a single Ru adatom on Rh(110) by transition-state theory on RPBE with PBEsol's prefactor (remark: the same calculation in r2SCAN+rVV10 missed its lab check on barriers; functionals disagree on its spin) → jump rate per path along the easiest diffusion direction at 25 °C 3700 s⁻¹, jump rate per path along the easiest diffusion direction at 100 °C 190000 s⁻¹, jump rate per path along the easiest diffusion direction at 250 °C 1.8e+07 s⁻¹, jump rate per path along the easiest diffusion direction at 400 °C 2.1e+08 s⁻¹